ZnCdSeS in P3m1, no. 156
functional: r²SCAN
phonon free energy at 50 K: 29 meV per atom
phonon free energy at 100 K: 24 meV per atom
phonon free energy at 200 K: 2 meV per atom
phonon free energy at 298 K: -30 meV per atom
phonon free energy at 600 K: -173 meV per atom
phonon free energy at 1000 K: -422 meV per atom

W(PO4)F in C2/c
functional: r²SCAN+U
phonon free energy at 50 K: 86 meV per atom
phonon free energy at 100 K: 84 meV per atom
phonon free energy at 200 K: 75 meV per atom
phonon free energy at 298 K: 60 meV per atom
phonon free energy at 600 K: -20 meV per atom
phonon free energy at 1000 K: -177 meV per atom

HgCu$_2$SiTe$_3$S in Cm, no. 8
functional: r²SCAN+rVV10
phonon free energy at 50 K: 27 meV per atom
phonon free energy at 100 K: 21 meV per atom
phonon free energy at 200 K: -4 meV per atom
phonon free energy at 298 K: -40 meV per atom
phonon free energy at 600 K: -193 meV per atom
phonon free energy at 1000 K: -455 meV per atom

Be$_3$(PO$_4$)$_2$·2H$_2$O in C2/c, no. 15
functional: r²SCAN
phonon free energy at 50 K: 150 meV per atom
phonon free energy at 100 K: 150 meV per atom
phonon free energy at 200 K: 145 meV per atom
phonon free energy at 298 K: 136 meV per atom
phonon free energy at 600 K: 82 meV per atom
phonon free energy at 1000 K: -34 meV per atom

LaAl3(BO3)4 in R32
functional: r²SCAN
phonon free energy at 50 K: 107 meV per atom
phonon free energy at 100 K: 106 meV per atom
phonon free energy at 200 K: 102 meV per atom
phonon free energy at 298 K: 92 meV per atom
phonon free energy at 600 K: 33 meV per atom
phonon free energy at 1000 K: -93 meV per atom

AgHg3SbO6 in R-3c
functional: r²SCAN
phonon free energy at 50 K: 51 meV per atom
phonon free energy at 100 K: 46 meV per atom
phonon free energy at 200 K: 26 meV per atom
phonon free energy at 298 K: -1 meV per atom
phonon free energy at 600 K: -125 meV per atom
phonon free energy at 1000 K: -345 meV per atom

CrLi$_3$O$_4$ in P2$_1$2$_1$2$_1$, no. 19
functional: r²SCAN+U
phonon free energy at 50 K: 77 meV per atom
phonon free energy at 100 K: 76 meV per atom
phonon free energy at 200 K: 69 meV per atom
phonon free energy at 298 K: 56 meV per atom
phonon free energy at 600 K: -18 meV per atom
phonon free energy at 1000 K: -171 meV per atom

HfNiCl$_6$ in P-31c, no. 163
functional: r²SCAN+U+rVV10
phonon free energy at 50 K: 33 meV per atom
phonon free energy at 100 K: 29 meV per atom
phonon free energy at 200 K: 9 meV per atom
phonon free energy at 298 K: -20 meV per atom
phonon free energy at 600 K: -154 meV per atom
phonon free energy at 1000 K: -391 meV per atom

Cu$_3$PO$_4$ in P-3m1, no. 164
functional: r²SCAN
phonon free energy at 50 K: 67 meV per atom
phonon free energy at 100 K: 63 meV per atom
phonon free energy at 200 K: 48 meV per atom
phonon free energy at 298 K: 24 meV per atom
phonon free energy at 600 K: -83 meV per atom
phonon free energy at 1000 K: -280 meV per atom

perovskite HfSrS$_3$
functional: r²SCAN
phonon free energy at 50 K: 33 meV per atom
phonon free energy at 100 K: 29 meV per atom
phonon free energy at 200 K: 10 meV per atom
phonon free energy at 298 K: -20 meV per atom
phonon free energy at 600 K: -153 meV per atom
phonon free energy at 1000 K: -388 meV per atom

Ca(SCN)2 in C2/c
functional: r²SCAN
phonon free energy at 50 K: 87 meV per atom
phonon free energy at 100 K: 84 meV per atom
phonon free energy at 200 K: 71 meV per atom
phonon free energy at 298 K: 51 meV per atom
phonon free energy at 600 K: -47 meV per atom
phonon free energy at 1000 K: -228 meV per atom

rhombohedral lanthanum chromium oxide
functional: r²SCAN+U
phonon free energy at 50 K: 63 meV per atom
phonon free energy at 100 K: 61 meV per atom
phonon free energy at 200 K: 51 meV per atom
phonon free energy at 298 K: 34 meV per atom
phonon free energy at 600 K: -55 meV per atom
phonon free energy at 1000 K: -230 meV per atom

TiMn$_2$CoO$_6$ in R3, no. 146
functional: r²SCAN+U
phonon free energy at 50 K: 67 meV per atom
phonon free energy at 100 K: 66 meV per atom
phonon free energy at 200 K: 59 meV per atom
phonon free energy at 298 K: 45 meV per atom
phonon free energy at 600 K: -35 meV per atom
phonon free energy at 1000 K: -196 meV per atom

SnScF$_7$ in P2$_1$/c, no. 14
functional: r²SCAN
phonon free energy at 50 K: 55 meV per atom
phonon free energy at 100 K: 53 meV per atom
phonon free energy at 200 K: 42 meV per atom
phonon free energy at 298 K: 23 meV per atom
phonon free energy at 600 K: -75 meV per atom
phonon free energy at 1000 K: -262 meV per atom

RuFeSr$_2$O$_6$ in C2/m, no. 12
functional: r²SCAN+U
phonon free energy at 50 K: 58 meV per atom
phonon free energy at 100 K: 56 meV per atom
phonon free energy at 200 K: 45 meV per atom
phonon free energy at 298 K: 26 meV per atom
phonon free energy at 600 K: -70 meV per atom
phonon free energy at 1000 K: -254 meV per atom

Pt2CdZn in P4/mmm
functional: r²SCAN
phonon free energy at 50 K: 22 meV per atom
phonon free energy at 100 K: 17 meV per atom
phonon free energy at 200 K: -8 meV per atom
phonon free energy at 298 K: -44 meV per atom
phonon free energy at 600 K: -199 meV per atom
phonon free energy at 1000 K: -464 meV per atom

sidorenkite (sodium manganese carbonophosphate)
functional: r²SCAN+U
phonon free energy at 50 K: 83 meV per atom
phonon free energy at 100 K: 81 meV per atom
phonon free energy at 200 K: 71 meV per atom
phonon free energy at 298 K: 53 meV per atom
phonon free energy at 600 K: -34 meV per atom
phonon free energy at 1000 K: -201 meV per atom

rocksalt CsF
functional: r²SCAN
phonon free energy at 50 K: 18 meV per atom
phonon free energy at 100 K: 10 meV per atom
phonon free energy at 200 K: -21 meV per atom
phonon free energy at 298 K: -63 meV per atom
phonon free energy at 600 K: -237 meV per atom
phonon free energy at 1000 K: -528 meV per atom

Zr$_3$HfSr$_4$O$_{12}$ in P-1, no. 2
functional: r²SCAN
phonon free energy at 50 K: 56 meV per atom
phonon free energy at 100 K: 54 meV per atom
phonon free energy at 200 K: 42 meV per atom
phonon free energy at 298 K: 22 meV per atom
phonon free energy at 600 K: -77 meV per atom
phonon free energy at 1000 K: -265 meV per atom

cuspidine-type Ga$_2$Gd$_4$O$_9$
functional: r²SCAN
phonon free energy at 50 K: 59 meV per atom
phonon free energy at 100 K: 57 meV per atom
phonon free energy at 200 K: 45 meV per atom
phonon free energy at 298 K: 26 meV per atom
phonon free energy at 600 K: -71 meV per atom
phonon free energy at 1000 K: -257 meV per atom

ZrCuTlSe$_3$ in Cmcm, no. 63
functional: r²SCAN
phonon free energy at 50 K: 21 meV per atom
phonon free energy at 100 K: 14 meV per atom
phonon free energy at 200 K: -14 meV per atom
phonon free energy at 298 K: -54 meV per atom
phonon free energy at 600 K: -219 meV per atom
phonon free energy at 1000 K: -498 meV per atom

Ag$_2$AsPS$_4$ in P1, no. 1
functional: r²SCAN+rVV10
phonon free energy at 50 K: 36 meV per atom
phonon free energy at 100 K: 31 meV per atom
phonon free energy at 200 K: 9 meV per atom
phonon free energy at 298 K: -22 meV per atom
phonon free energy at 600 K: -158 meV per atom
phonon free energy at 1000 K: -398 meV per atom

ordered Mg$_{0.5}$Zn$_{0.5}$Te in R3m, no. 160
functional: r²SCAN+rVV10
phonon free energy at 50 K: 26 meV per atom
phonon free energy at 100 K: 19 meV per atom
phonon free energy at 200 K: -5 meV per atom
phonon free energy at 298 K: -41 meV per atom
phonon free energy at 600 K: -194 meV per atom
phonon free energy at 1000 K: -457 meV per atom

half-Heusler CoVGe
functional: r²SCAN
phonon free energy at 50 K: 45 meV per atom
phonon free energy at 100 K: 43 meV per atom
phonon free energy at 200 K: 32 meV per atom
phonon free energy at 298 K: 12 meV per atom
phonon free energy at 600 K: -91 meV per atom
phonon free energy at 1000 K: -287 meV per atom

MoWScO$_6$ in P-31c, no. 163
functional: r²SCAN+U
phonon free energy at 50 K: 71 meV per atom
phonon free energy at 100 K: 70 meV per atom
phonon free energy at 200 K: 63 meV per atom
phonon free energy at 298 K: 49 meV per atom
phonon free energy at 600 K: -30 meV per atom
phonon free energy at 1000 K: -189 meV per atom

RhCuAsO$_6$ in P-31c, no. 163
functional: r²SCAN
phonon free energy at 50 K: 73 meV per atom
phonon free energy at 100 K: 72 meV per atom
phonon free energy at 200 K: 65 meV per atom
phonon free energy at 298 K: 51 meV per atom
phonon free energy at 600 K: -26 meV per atom
phonon free energy at 1000 K: -182 meV per atom

Mn$_8$CaS$_{16}$ in P-3m1, no. 164
functional: r²SCAN+rVV10
phonon free energy at 50 K: 42 meV per atom
phonon free energy at 100 K: 40 meV per atom
phonon free energy at 200 K: 27 meV per atom
phonon free energy at 298 K: 5 meV per atom
phonon free energy at 600 K: -105 meV per atom
phonon free energy at 1000 K: -309 meV per atom

MoDyO$_4$Cl in C2/m, no. 12
functional: r²SCAN
phonon free energy at 50 K: 61 meV per atom
phonon free energy at 100 K: 59 meV per atom
phonon free energy at 200 K: 45 meV per atom
phonon free energy at 298 K: 23 meV per atom
phonon free energy at 600 K: -81 meV per atom
phonon free energy at 1000 K: -274 meV per atom

sodalite-type Ga$_3$Na$_4$Ge$_3$O$_{12}$Cl
functional: r²SCAN
phonon free energy at 50 K: 66 meV per atom
phonon free energy at 100 K: 64 meV per atom
phonon free energy at 200 K: 53 meV per atom
phonon free energy at 298 K: 34 meV per atom
phonon free energy at 600 K: -60 meV per atom
phonon free energy at 1000 K: -239 meV per atom

norbergite-type Fe$_3$BO$_6$
functional: r²SCAN+U
phonon free energy at 50 K: 83 meV per atom
phonon free energy at 100 K: 82 meV per atom
phonon free energy at 200 K: 77 meV per atom
phonon free energy at 298 K: 65 meV per atom
phonon free energy at 600 K: -5 meV per atom
phonon free energy at 1000 K: -150 meV per atom

tetragonal BiOI in P4/nmm, no. 129
functional: r²SCAN+rVV10
phonon free energy at 50 K: 31 meV per atom
phonon free energy at 100 K: 25 meV per atom
phonon free energy at 200 K: 1 meV per atom
phonon free energy at 298 K: -34 meV per atom
phonon free energy at 600 K: -182 meV per atom
phonon free energy at 1000 K: -437 meV per atom

tetragonal La₂NTeF in I-4m2
functional: r²SCAN
phonon free energy at 50 K: 37 meV per atom
phonon free energy at 100 K: 33 meV per atom
phonon free energy at 200 K: 14 meV per atom
phonon free energy at 298 K: -15 meV per atom
phonon free energy at 600 K: -146 meV per atom
phonon free energy at 1000 K: -378 meV per atom